Formula & System & Functional & Remark & Result \\
\hline
low-density a-InGaZnO$_4$ (ρ = 5.53 g/cm³) & nearest metal to an H on metal at an O vacancy holding one H (charge -1; with two electrons trapped on metals) & HSE06 ΔSCF on r²SCAN geometries & not checked against measurements; a learned potential made the glass; most sites may ionize in a larger cell; some sites include a lasting rearrangement of the glass; most sites are probably less stable than at charge +1 & Zn 2p binding energy shift scatter (1σ, 8 sites where the selected atom is Zn) 0.25 eV \\
a-InGaZnO (In:Ga:Zn = 1:4:1) & metal with a share of the trapped electrons at interstitial H (charge -1; with two electrons trapped on metals) & HSE06 ΔSCF on r²SCAN geometries & not checked against measurements; a learned potential made the glass; some sites may ionize in a larger cell; some sites include a lasting rearrangement of the glass; most sites are probably less stable than at charge +1 & Zn 2p binding energy shift scatter (1σ, 6 sites where the selected atom is Zn) 0.22 eV \\
amorphous In-Ga-Zn oxide (In:Ga:Zn = 2:1:2) & metal with a share of the trapped electrons at an O vacancy holding one H (charge -1; with two electrons trapped on metals) & r²SCAN ΔSCF & not checked against measurements; a learned potential made the glass; most sites may ionize in a larger cell; some sites include a lasting rearrangement of the glass; most sites are probably less stable than at charge +1 & Zn 2p binding energy shift scatter (1σ, 5 sites where the selected atom is Zn) 0.40 eV \\
a-InGaZnO (In:Ga:Zn = 2:1:3) & nearest metal to an H on metal at interstitial H (charge -1) & HSE06 ΔSCF on r²SCAN geometries & not checked against measurements; a learned potential made the glass; some sites aren't minima in HSE06; some sites include a lasting rearrangement of the glass; most sites probably have a lower form & Zn 2p binding energy shift scatter (1σ, 17 sites where the selected atom is Zn) 0.34 eV \\